With DFT-LDA, we obtain for trigonal ordered Cd₀.₅Zn₀.₅O (space group P3m1) (remark: doubtful: it includes the strain energy of another functional's geometry) an E_form of -1.29 eV per atom.
With WC, we obtain for Fe2PtNi (space group P2/m) (remark: doubtful: it includes the strain energy of another functional's geometry) an E_form of -0.05 eV per atom.
Calculations on trigonal ordered AlAs₀.₅Sb₀.₅ (space group P3m1) with PBE+D3 yield an E_form of -0.28 eV per atom.
With DFT (PBEsol), we obtain for BC2N (space group Pmm2) an E_form of -0.26 eV per atom.
Calculations on tetragonal BaCrSb₂ (space group I4/mmm) with r2SCAN meta-GGA (remark: doubtful: it includes the strain energy of another functional's geometry) yield an E_form of -0.62 eV per atom.
With PET-OMAD-S (machine-learned potential), we obtain for W2ZrN3 (space group P3m1) an E_form of -0.49 eV per atom.
Calculations on orthorhombic AlB₃N₂Sb₂ (space group Pmm2) with DFT-LDA (remark: doubtful: it includes the strain energy of another functional's geometry) yield an E_form of 0.14 eV per atom.
With DFT (PBEsol), we obtain for wurtzite SnC (space group P6₃mc) an E_form of 0.75 eV per atom.
With DFT-LDA, we obtain for orthorhombic TaNb₂N₃ (space group Cmcm) (Cmcm order with 56% unlike pairs) (remark: doubtful: it includes the strain energy of another functional's geometry) an E_form of -1.53 eV per atom.
With DFT (PBE), we obtain for cubic Rh₄Ti₃Al (space group Im3̄m) an E_form of -0.79 eV per atom.
Calculations on tetragonal BaAl₄Si₃ (space group P4/mmm) with DFT (PBE) yield an E_form of -0.10 eV per atom.
With DFT (PBE), we obtain for RuAsP (space group Pmn21) an E_form of -0.49 eV per atom.
With LAK, we obtain for orthorhombic MgNiF₄ (space group Cmmm) (remark: doubtful: it includes the strain energy of another functional's geometry) an E_form of -3.26 eV per atom.
Calculations on orthorhombic ordered Hf₀.₅Zr₀.₅NbSi₄ (space group Imm2) with DFT (PBE) (remark: doubtful: it includes the strain energy of another functional's geometry) yield an E_form of -0.49 eV per atom.
Calculations on tetragonal ordered Zr₀.₅Ti₀.₅S₂ (space group P4̄m2) with WC (remark: doubtful: it includes the strain energy of another functional's geometry) yield an E_form of -1.21 eV per atom.
With r2SCAN meta-GGA, we obtain for rhombohedral BiPFe₂O₆ (space group R3m) (spins ferromagnetic) (remark: doubtful: it includes the strain energy of another functional's geometry) an E_form of -1.41 eV per atom.
Calculations on trigonal GeBiSb₃S₇ (space group P3m1) with DFT-LDA yield an E_form of -0.36 eV per atom.
Calculations on hexagonal TiMo₃N₄ (space group P6̄m2) with DFT (PBE) (remark: doubtful: it includes the strain energy of another functional's geometry) yield an E_form of -0.74 eV per atom.
With DFT (PBE), we obtain for Sc2Ag5Al (space group R-3m) an E_form of -0.26 eV per atom.
With r2SCAN meta-GGA, we obtain for tetragonal TiTaRuCo (space group P4mm) (remark: doubtful: it includes the strain energy of another functional's geometry) an E_form of -0.47 eV per atom.
With RPBE+D3, we obtain for trigonal Mg₂Hg₄Se₃Te₃ (space group P3m1) an E_form of -0.32 eV per atom.
With PET-OMat-S (machine-learned potential), we obtain for hexagonal Tl₃ClBr₂ (space group P6̄m2) an E_form of -1.04 eV per atom.
With DFT (PBE), we obtain for Pb2TiNbO6 (space group P4/mmm) (remark: doubtful: it includes the strain energy of another functional's geometry) an E_form of -2.20 eV per atom.
With PBE+U, we obtain for MgFe2F8 (space group I422) an E_form of -2.76 eV per atom.